formula & space group & system & theory & remark & result \\
\hline
Zr$_{2}$Ni$_{2}$In & P4/mbm, tetragonal & structure optimized with r2SCAN & PBEsol + Boltzmann transport with a constant mean free path & not checked against measurements & Δρ$_{⊥}$/ρ$_{0}$ (orbital, averaged over three axes, Bλ = 100 T·nm) 1.4 %; Δρ$_{⊥}$/ρ$_{0}$ (orbital, averaged over three axes, Bλ = 1000 T·nm) 34 %; orbital Δρ/ρ (B ∥ I, three-axis average, Bℓ = 100 T nm) 0.86 %; orbital Δρ/ρ (B ∥ I, three-axis average, Bℓ = 1000 T nm) 22 % \\
In$_{2}$O$_{3}$ in the amorphous phase & - & O atom (bonded to 4 In; 3.70 Å from the defect) at an O vacancy (charge 0; the missing O was bonded to 4 In; nearest metals In at 2.0 Å, In at 2.0 Å, In at 2.4 Å, In at 2.7 Å and In at 4.0 Å) & r2SCAN & not checked against measurements; a learned potential made the glass; it may ionize in a larger cell; with the core hole its sign may differ & ΔE$_{B}$(O 1s, initial state) with respect to the pristine-film O average 0.20 eV; change in the atom's initial-state O 1s binding energy on introducing the defect -0.14 eV \\
fourth intermediate in the aqueous cleavage of the Si-N bond of Si(NH2)3-N(SiH3)2 (a cluster model of silicon nitride) by acid hydrolysis with H3O⁺ & - & 3 further explicit waters, etchant at 1 mol/L, associative path; at this point: adduct & ωB97M-V/SMD//B3LYP-D4 & - & Si-N Wiberg bond order (bond to the leaving group) 0.48; q$_{IAO}$(central Si) 1.72 e; IAO charge on the leaving N -1.13 e \\
the reaction Ta(NH2)F* → TaF* + NH2* on N-terminated ε-TaN(10-11) & - & - & harmonic transition-state theory on optB88-vdW//rev-vdW-DF2 & the same calculation in rev-vdW-DF2 missed its lab check on barriers & log10(k$_{1}$/s⁻¹), forward step, T = 200 °C 6.1; log10(k$_{1}$/s⁻¹), forward step, T = 300 °C 7.3; log10(k$_{1}$/s⁻¹), forward step, T = 400 °C 8.1; log10 of the reverse rate coefficient in s⁻¹ per surface site at 300 °C, for unit coverages of the reacting species 6.4 \\
gaseous [MgF2]2 & - & name: magnesium difluoride dimer & binary-encounter-Bethe (BEB) theory on Hartree-Fock orbitals with an ωB97M-V threshold & not checked against measurements; its ionization threshold is unsure & peak value of the total electron ionisation cross-section Q$_{ion}$ 7.92 Å²; electron energy at the ionization cross section maximum 107 eV \\
Li$_{2}$Ta$_{3}$N$_{5}$ & C2/m, monoclinic & r2SCAN-relaxed structure, b < c < a & r2SCAN with spin–orbit coupling + Boltzmann transport with a constant mean free path & the same calculation in r2SCAN missed its lab check; so anisotropic that a polycrystal's value can lie far from the mean & single-band carrier concentration at 295 K from the absolute value of the mean R$_{H}$ 1.19 ×10²² cm⁻³; Hall mobility μ$_{H}$ at 295 K per nanometer of mean free path 2.30 cm²/(V s) \\
the gas-phase dissociative ionization e⁻ + Ti(SiH3)(OMe)3 → Ti(SiH3)(OMe)2 + OCH3⁺ (rearranged) + 2 e⁻ & - & - & ωB97M-V//ωB97X-D3(BJ) & not checked against measurements & thermochemical reaction threshold ΔE(0 K) 11.36 eV \\
H-covered 3C-SiC(001)-2×1 & - & reaction CH3(g) + H* → CH4(g) (abstraction by a radical) at a surface Si atom, slab model with a 1.52 nm² lateral cell & ωB97M-V//r2SCAN+rVV10 & not checked against measurements & reactant adsorption energy (negative if bound) -0.18 eV; reaction energy after desorption of the gaseous product, relative to the separated reactants -0.91 eV; reaction energy to the adsorbed product state, referenced to the separated reactants, before desorption -1.02 eV; desorption energy of the volatile product 0.11 eV \\
decomposition of adsorbed CH$_{3}$C(N)NCH(CH)CH$_{2}$ to adsorbed CH$_{3}$C(N)N and adsorbed CH$_{2}$CHCH on Al/Co-terminated CoAl(110) & - & - & rev-vdW-DF2 & not checked against measurements & reaction energy for separately adsorbed reactants and products -0.43 eV \\
SiH$_{3}$Cl on bare TiO$_{2}$ anatase (101) & - & coverage 0.86 per nm², reacted: split into SiH3 (on O) and Cl (on Ti), 1 Si-Cl bond opened & ωB97M-V//r2SCAN+rVV10 & not checked against measurements; other products may be lower & reactive adsorption energy from the gas (negative if exothermic) -1.22 eV \\
pyrrole adsorbed on bare Rh(111) & - & coverage 1.01 per nm², intact & r2SCAN+rVV10 & - & Bader net charge on the adsorbed molecule or its fragments -0.05 e; adsorption-induced work function change -1.35 eV \\
Ga$_{2}$O$_{3}$ in the amorphous phase & - & O atom (neighbours Ga at 1.82 Å (which has 3 O), Ga at 1.87 Å (5 O), Ga at 1.89 Å (5 O); 3.2 Å from the defect) at an O vacancy (charge +1; the missing O was bonded to 3 Ga; nearest metals Ga at 1.8 Å, Ga at 1.9 Å, Ga at 2.2 Å, Ga at 3.4 Å and Ga at 3.5 Å) & LAK on r2SCAN geometries & a learned potential made the glass; this form is never the stable one in HSE06 & s contribution to the local spin moment in the PAW sphere 0.005 electrons; p-electron spin moment of the atom within its PAW sphere 0.041 electrons \\
Al$_{4}$Ca & I4/mmm, tetragonal & vacancies created by randomly removing Al atoms, defect-to-lattice-site ratio 6.0:100, corresponding to 8% of the aluminum positions & PBEsol & the lattice partly rebuilt itself on relaxing; a cell changed shape, which a film might not allow & density of states at the Fermi level 0.33 states/(eV atom) \\
gas-phase reaction BH2(OSiMe3) → BH + SiMe3(OH) & - & - & transition-state theory on ωB97M-V//PBE0-D3(BJ) & not checked against measurements; the saddle lies below the separated products & log10 k∞ (s⁻¹) at 200 °C -36.7; log10 k∞ (s⁻¹) at 300 °C -27.5; log10 k∞ (s⁻¹) at 400 °C -21.3 \\
reaction 8 Al(CH3CH(CH2)CH3)3(g) + Ta(CH3)3Cl2(g) → Al3Ta(s) + 3 Al(CH3CH(CH2)CH3)2(CH3)(g) + 2 Al(CH3CH(CH2)CH3)2Cl(g) + 14 CH3C(CH2)CH3(g) + 7 H2(g) & - & - & optB88-vdW//rev-vdW-DF2 & this method missed its lab check, putting depositions too far uphill & electronic reaction energy ΔE$_{r}$ 7.82 eV; ΔG at 200 °C with each gas at 1 bar -6.39 eV; ΔG at 300 °C with each gas at 1 bar -8.93 eV; ΔG at 400 °C with each gas at 1 bar -11.47 eV \\
gas-phase reaction CH3C(CH2)NH2 → CH3CCH + NH3 & - & - & RPBE//PBE0-D3(BJ) & not checked against measurements & molar reaction enthalpy at 298 K 115.5 kJ mol⁻¹ \\